r2SCAN run on Y2Co2Al in Cmmm, No. 65 finished: Vzz(Al) = -2.07 ×10²¹ V/m², electric field gradient asymmetry η at the aluminum nucleus = 0.33, magnitude of the Al quadrupole coupling constant = 7.33 MHz, Al NQR frequency ν_NQR (highest line) = 2.15 MHz
r2SCAN+rVV10 run on NaTlZrCl6 in P-31c finished: Vzz(Zr) = -0.60 ×10²¹ V/m², electric field gradient asymmetry η at the zirconium nucleus = 0.00, magnitude of the Zr quadrupole coupling constant = 2.57 MHz, Zr NQR frequency ν_NQR (highest line) = 0.770 MHz, Vzz(Cl) = 6.06 ×10²¹ V/m², electric field gradient asymmetry η at the chlorine nucleus = 0.29
r2SCAN run on BaPdAuGaSn in P4/nmm finished: Vzz(Pd) = 3.44 ×10²¹ V/m², electric field gradient asymmetry η at the palladium nucleus = 0.00, magnitude of the Pd quadrupole coupling constant = 55.0 MHz, Pd NQR frequency ν_NQR (highest line) = 16.5 MHz, Vzz(Ga) = -2.75 ×10²¹ V/m², electric field gradient asymmetry η at the gallium nucleus = 0.00
r2SCAN run on ScMn2Sn2 in I4/mmm, No. 139 finished: Vzz(Sc) = -0.34 ×10²¹ V/m², electric field gradient asymmetry η at the scandium nucleus = 0.00, magnitude of the Sc quadrupole coupling constant = 1.82 MHz, Sc NQR frequency ν_NQR (highest line) = 0.390 MHz, Vzz(Mn) = -0.43 ×10²¹ V/m², electric field gradient asymmetry η at the manganese nucleus = 0.00
r2SCAN run on La2Mg4IrPd in Amm2 finished: Vzz(Pd) = 11.3 ×10²¹ V/m², electric field gradient asymmetry η at the palladium nucleus = 0.68, magnitude of the Pd quadrupole coupling constant = 181 MHz, Pd NQR frequency ν_NQR (highest line) = 50.5 MHz
r2SCAN run on CaPd3S4 in Pm-3n, No. 223 finished: Vzz(Ca) = 0.00 ×10²¹ V/m², Vzz(S) = -16.0 ×10²¹ V/m², electric field gradient asymmetry η at the sulfur nucleus = 0.00, magnitude of the S quadrupole coupling constant = 26.9 MHz, S NQR frequency ν_NQR (highest line) = 13.4 MHz
r2SCAN run on ZnSc4N3 in P63/mmc, No. 194 finished: Vzz(Zn) = -10.9 ×10²¹ V/m², electric field gradient asymmetry η at the zinc nucleus = 0.00, magnitude of the Zn quadrupole coupling constant = 32.2 MHz, Zn NQR frequency ν_NQR (highest line) = 9.65 MHz
r2SCAN run on Co3Al in Cmcm, No. 63 finished: Vzz(Al) = 0.13 ×10²¹ V/m², electric field gradient asymmetry η at the aluminum nucleus = 0.62, magnitude of the Al quadrupole coupling constant = 0.475 MHz, Al NQR frequency ν_NQR (highest line) = 0.134 MHz
r2SCAN run on Cr3MnB4 in Pmm2 finished: Vzz(Mn) = 1.48 ×10²¹ V/m², electric field gradient asymmetry η at the manganese nucleus = 0.18, magnitude of the Mn quadrupole coupling constant = 11.8 MHz, Mn NQR frequency ν_NQR (highest line) = 3.52 MHz
r2SCAN run on ScHfFeRu in P4mm, No. 99 finished: Vzz(Sc) = 0.12 ×10²¹ V/m², electric field gradient asymmetry η at the scandium nucleus = 0.00, magnitude of the Sc quadrupole coupling constant = 0.620 MHz, Sc NQR frequency ν_NQR (highest line) = 0.133 MHz, Vzz(Hf) = 6.12 ×10²¹ V/m², electric field gradient asymmetry η at the hafnium nucleus = 0.00
r2SCAN run on KV2O4(IO3)3 in Ima2, No. 46 finished: Vzz(K) = 1.74 ×10²¹ V/m², electric field gradient asymmetry η at the potassium nucleus = 0.10, magnitude of the K quadrupole coupling constant = 2.53 MHz, K NQR frequency ν_NQR (highest line) = 1.27 MHz, Vzz(V) = 6.78 ×10²¹ V/m², electric field gradient asymmetry η at the vanadium nucleus = 0.84
r2SCAN+rVV10 run on CaSn2Te4 in Cmcm, No. 63 finished: Vzz(Ca) = 2.20 ×10²¹ V/m², electric field gradient asymmetry η at the calcium nucleus = 0.21, magnitude of the Ca quadrupole coupling constant = 2.17 MHz, Ca NQR frequency ν_NQR (highest line) = 0.463 MHz, Vzz(Sn) = -11.7 ×10²¹ V/m², electric field gradient asymmetry η at the tin nucleus = 0.06
r2SCAN run on BaRuGa3 in Pm-3m finished: Vzz(Ba) = 0.00 ×10²¹ V/m², Vzz(Ru) = 0.00 ×10²¹ V/m², Vzz(Ga) = -20.3 ×10²¹ V/m², electric field gradient asymmetry η at the gallium nucleus = 0.00, magnitude of the Ga quadrupole coupling constant = 83.8 MHz, Ga NQR frequency ν_NQR (highest line) = 41.9 MHz
r2SCAN run on YCuSbO in P4/nmm finished: Vzz(Y) = 6.33 ×10²¹ V/m², electric field gradient asymmetry η at the yttrium nucleus = 0.00, Vzz(Cu) = 0.51 ×10²¹ V/m², electric field gradient asymmetry η at the copper nucleus = 0.00, magnitude of the Cu quadrupole coupling constant = 2.70 MHz, Cu NQR frequency ν_NQR (highest line) = 1.35 MHz
r2SCAN run on Zn2InAs2 in P-3m1, No. 164 finished: Vzz(Zn) = 1.56 ×10²¹ V/m², electric field gradient asymmetry η at the zinc nucleus = 0.00, magnitude of the Zn quadrupole coupling constant = 4.59 MHz, Zn NQR frequency ν_NQR (highest line) = 1.38 MHz, Vzz(In) = 0.43 ×10²¹ V/m², electric field gradient asymmetry η at the indium nucleus = 0.00
r2SCAN run on Ba5Mg4Zn4 in I4/m finished: Vzz(Mg) = -0.52 ×10²¹ V/m², electric field gradient asymmetry η at the magnesium nucleus = 0.77, magnitude of the Mg quadrupole coupling constant = 2.53 MHz, Mg NQR frequency ν_NQR (highest line) = 0.694 MHz, Vzz(Zn) = 3.83 ×10²¹ V/m², electric field gradient asymmetry η at the zinc nucleus = 0.27
r2SCAN run on LaRh2Ga2 in P4/nmm, No. 129 finished: Vzz(La) = -0.75 ×10²¹ V/m², electric field gradient asymmetry η at the lanthanum nucleus = 0.00, magnitude of the La quadrupole coupling constant = 3.75 MHz, La NQR frequency ν_NQR (highest line) = 0.804 MHz
r2SCAN run on ordered Hf2.5Zr0.5C2 in C2/m, No. 12 finished: Vzz(Zr) = -2.26 ×10²¹ V/m², electric field gradient asymmetry η at the zirconium nucleus = 0.55, magnitude of the Zr quadrupole coupling constant = 9.62 MHz, Zr NQR frequency ν_NQR (highest line) = 2.74 MHz
r2SCAN run on LaY2Cu2 in P4/mbm, No. 127 finished: Vzz(La) = 7.57 ×10²¹ V/m², electric field gradient asymmetry η at the lanthanum nucleus = 0.00, magnitude of the La quadrupole coupling constant = 37.7 MHz, La NQR frequency ν_NQR (highest line) = 8.08 MHz, Vzz(Y) = 7.44 ×10²¹ V/m², electric field gradient asymmetry η at the yttrium nucleus = 0.42
r2SCAN run on Sc2MgAg2 in P4/mbm, No. 127 finished: Vzz(Sc) = 1.89 ×10²¹ V/m², electric field gradient asymmetry η at the scandium nucleus = 0.44, magnitude of the Sc quadrupole coupling constant = 10.1 MHz, Sc NQR frequency ν_NQR (highest line) = 2.11 MHz, Vzz(Mg) = 1.60 ×10²¹ V/m², electric field gradient asymmetry η at the magnesium nucleus = 0.00
r2SCAN+U run on TlAcMn2O6 in Imm2, No. 44 finished: Vzz(Ac) = -20.7 ×10²¹ V/m², electric field gradient asymmetry η at the actinium nucleus = 0.46
r2SCAN+rVV10 run on RbKReBr6 in P-31c, No. 163 finished: Vzz(Rb) = 2.67 ×10²¹ V/m², electric field gradient asymmetry η at the rubidium nucleus = 0.00, magnitude of the Rb quadrupole coupling constant = 8.63 MHz, Rb NQR frequency ν_NQR (highest line) = 4.32 MHz, Vzz(K) = 0.84 ×10²¹ V/m², electric field gradient asymmetry η at the potassium nucleus = 0.00
r2SCAN run on ordered VW0.2Mo0.8 in P4/mmm, No. 123 finished: Vzz(W) = 2.04 ×10²¹ V/m², electric field gradient asymmetry η at the tungsten nucleus = 0.00
r2SCAN run on Mg2AlGe in P21/m finished: Vzz(Al) = -1.30 ×10²¹ V/m², electric field gradient asymmetry η at the aluminum nucleus = 0.54, magnitude of the Al quadrupole coupling constant = 4.62 MHz, Al NQR frequency ν_NQR (highest line) = 1.32 MHz, Vzz(Ge) = -2.69 ×10²¹ V/m², electric field gradient asymmetry η at the germanium nucleus = 0.34